Simulation summary

| Formula | Space group | System | Method | Remark | ΔE_B(Mo 3d) w.r.t. perfect bulk (initial-state approx., 1 atom, 5.6 Å from defect center) [eV] |
|---|---|---|---|---|---|
| molybdenite (molybdenum(IV) sulfide) | P63/mmc | Se incorporated on the S sublattice neighboring a H interstitial, 2H polytype, at the measured lattice, charge +1 | DFT-r2SCAN | such values missed their lab check, which had only other elements | 0.21 |